With DFT-r2SCAN, we obtain for Sr2IrZn3Ga4 (space group No. 115) a real part of the dielectric constant at a wavelength of 633 nm of -14 and a dielectric loss factor ε″ at 633 nm wavelength of 13.
With DFT-r2SCAN, we obtain for NdRu3B2 (space group P6/mmm) a real part of the dielectric constant at a wavelength of 633 nm of -1.2 and a dielectric loss factor ε″ at 633 nm wavelength of 15.
With DFT-r2SCAN, we obtain for TaNb14Ge (space group P4/mmm) a real part of the dielectric constant at a wavelength of 633 nm of -9.1 and a dielectric loss factor ε″ at 633 nm wavelength of 21.
With DFT-r2SCAN, we obtain for Sc6IrPt5 (space group No. 65) a real part of the dielectric constant at a wavelength of 633 nm of -7.5 and a dielectric loss factor ε″ at 633 nm wavelength of 7.7.
Calculations on Y2ScP3 (space group No. 164) with DFT-r2SCAN yield a real part of the dielectric constant at a wavelength of 633 nm of 8.0 and a dielectric loss factor ε″ at 633 nm wavelength of 11.
With DFT-r2SCAN, we obtain for Ta7In (space group No. 65) a real part of the dielectric constant at a wavelength of 633 nm of -2.3 and a dielectric loss factor ε″ at 633 nm wavelength of 23.
Calculations on Ag5Ga2Al4 (space group No. 12) with DFT-r2SCAN yield a real part of the dielectric constant at a wavelength of 633 nm of -23 and a dielectric loss factor ε″ at 633 nm wavelength of 27.
Calculations on La2Ni5Cu5 (space group Pmmm) with DFT-r2SCAN yield a real part of the dielectric constant at a wavelength of 633 nm of -6.5 and a dielectric loss factor ε″ at 633 nm wavelength of 20.
With DFT-r2SCAN, we obtain for Ti6CoTe2 (space group No. 189) a real part of the dielectric constant at a wavelength of 633 nm of 0.10 and a dielectric loss factor ε″ at 633 nm wavelength of 21.
With DFT-r2SCAN, we obtain for Mg5Ta3N8 (space group No. 166) a real part of the dielectric constant at a wavelength of 633 nm of 5.8 and a dielectric loss factor ε″ at 633 nm wavelength of 0.78.
Calculations on RuRh2Ga4 (space group No. 139) with DFT-r2SCAN yield a real part of the dielectric constant at a wavelength of 633 nm of 1.1 and a dielectric loss factor ε″ at 633 nm wavelength of 18.
With DFT-r2SCAN, we obtain for CaMnCoP2 (space group I-4m2) a real part of the dielectric constant at a wavelength of 633 nm of 2.3 and a dielectric loss factor ε″ at 633 nm wavelength of 15.